Simulation summary

HISS run on TlGaO2 (space group #46) finished: computed minimum vertical band gap = 3.835 eV
vdW-DF3-opt1 run on (110) Ag4Cu surface (space group #47), 9.1 Å film (remark: doubtful: it includes the strain energy of another functional's geometry) finished: surface energy σ = 1.1 J/m²
r²SCAN run on Sc2AsSb (space group #194), neutral Va_Sb defect, 32-atom cell finished: density of states within about 0.4 eV of the Fermi energy = 0.367 states/eV per atom
r²SCAN run on (100) Rh2PtIn surface (space group #139), 4.0 Å film finished: computed VBM–CBM gap = 0.0 eV
HSE run on (001) Y2Ta2C3 surface (space group #12), 5.4 Å film finished: computed VBM–CBM gap = 0.0 eV
r²SCAN run on Ba2SrInO (space group #123), Rb_Ba defect, 1 in 12 finished: cell length a = 5.613 angstrom, unit-cell edge length c = 5.056 angstrom, mean dopant–neighbour distance over the 2 closest atoms = 2.956 angstrom, ΔV/V (per-atom volumes) = 0.538 %
r²SCAN run on FrLuS2 (space group R-3m) finished: shear modulus (VRH average) = 29.55 GPa, aggregate Young's modulus Y (VRH) = 73.32 GPa, elastic tensor component C11 = 90.00 GPa, elastic tensor component C12 = 23.94 GPa, elastic tensor component C13 = 24.23 GPa, elastic tensor component C33 = 100.0 GPa
GGA-PBEsol run on (100) La3Cu2Sn2 surface (space group #71), 4.4 Å film finished: computed VBM–CBM gap = 0.0 eV
GGA-PBEsol run on Sc2Mn3Zn4 (space group #69) finished: density of states within about 0.4 eV of the Fermi energy = 0.714 states/eV per atom
r²SCAN run on V11Ru (space group C2/m), Ta substituting for V (site 3 of 5), 1 in 22 (remark: doubtful: it includes the strain energy of another functional's geometry) finished: ΔE_sub = 0.3 eV
RS-DDH run on tetragonal SrHfO3, Rb_Sr defect, 1 in 8 finished: computed gap between the highest occupied and lowest unoccupied levels = 0.000 eV, maximum local spin moment = 0.082 Bohr magnetons
r²SCAN run on (110) Rb2SiF6 surface (space group #225), 8.9 Å film finished: average nearest-neighbour interatomic distance = 1.968 angstrom, slab thickness d between the centres of the outermost atoms = 8.209 angstrom, minimum atomic pair distance r_min = 1.680 angstrom
SevenNet-0 (machine-learned potential) run on TiCo (space group Cmcm) finished: mean atomic volume = 13 Å3/atom
GGA-PBEsol run on Ta3V3Rh2 (space group #155), neutral Ta_Rh defect, 32-atom cell finished: density of states within about 0.4 eV of the Fermi energy = 0.888 states/eV per atom
GGA-PBEsol run on In2Al4P5As (space group #156), neutral Va_P defect (site 5 of 5), 48-atom cell, from the pure elements (remark: doubtful) finished: formation enthalpy = 2.4 eV
SevenNet-0 (machine-learned potential) run on Ge2Si3 (space group #74), neutral Si_i defect, 50-atom cell, Ge-rich finished: formation enthalpy = 2.0 eV
r²SCAN run on MoAl5 (space group #182), Bi_Mo defect, 1 in 8 finished: cell length a = 4.919 angstrom, unit-cell edge length c = 8.951 angstrom, mean dopant–neighbour distance over the 12 closest atoms = 2.968 angstrom, ΔV/V (per-atom volumes) = 3.277 %
DFT-LDA run on CsRbOsO4 (space group I-4), K substituting for Rb, 1 in 4 (remark: doubtful: it includes the strain energy of another functional's geometry) finished: ΔE_sub = 0.0 eV
GGA-PBEsol run on BaCaNi4Ge2 (space group P-6m2), (11-20) surface, 4.1 Å film finished: surface energy σ = 1.2 J/m²
r²SCAN run on (001) VCr2 surface (space group #139), 4.3 Å film (remark: doubtful) finished: magnetization M = 2.1 Bohr magnetons per atom
GGA-PBEsol run on MgYAu2Zn2 (space group #164) finished: density of states within about 0.2 eV of the Fermi energy = 0.466 states/eV per atom
DFT-LDA run on RuAg2O2F4 (space group #12) (remark: doubtful: it includes the strain energy of another functional's geometry) finished: E_f = -1.2 eV/atom
GGA-PBEsol run on Ca2Pt2SiGe (space group #4) finished: longitudinal acoustic velocity (polycrystalline average) = 3.745 km/s, aggregate shear-wave velocity VS = 1.373 km/s, Debye temperature derived from elastic moduli = 166.8 K
HSE run on Ba2Pt4InSn (space group #164), neutral Va_Pt defect (next to 3 In and 3 Pt), 32-atom cell, from the pure elements (remark: doubtful: it includes the strain energy of another functional's geometry) finished: formation enthalpy = 1.0 eV